With LAK on r2SCAN geometries, we obtain for InGaZnO₄:Ta (R3m, 25% substitution on the Ga site, [Ta] = 3.1×10²¹ cm⁻³) (crystal with separate Ga and Zn layers, neutral dopants in a periodic supercell, undoped r2SCAN lattice parameters, without SOC) (remark: not checked against measurements; dopant states pin the Fermi level, so the carrier count is an estimate) a mean energy of the lowest minority-spin Ta d level in the conduction band (above the valence band edge) of 4.91 eV, a bottom of the lowest minority-spin Ta d level in the conduction band (above the valence band edge) of 4.79 eV, a top of the lowest minority-spin Ta d level in the conduction band (above the valence band edge) of 5.13 eV, a filling of the lowest minority-spin Ta d level in the conduction band of 0.0 % and a share on Ta of the lowest minority-spin Ta d level in the conduction band of 55 %.